Simulation summary

Within DFT (r2SCAN), TaO2F (P3121) is found to have a mass per unit volume of 6.44 g/cc, an energy above the convex hull of competing phases of -41 meV per atom and an atomization energy per atom of 6.91 eV/atom. Within DFT (r2SCAN), KCo2Se2 (I4/mmm) is found to have a mass per unit volume of 5.02 g/cc, an atomization energy per atom of 3.68 eV/atom and a DOS(EF) of 0.42 per eV per atom.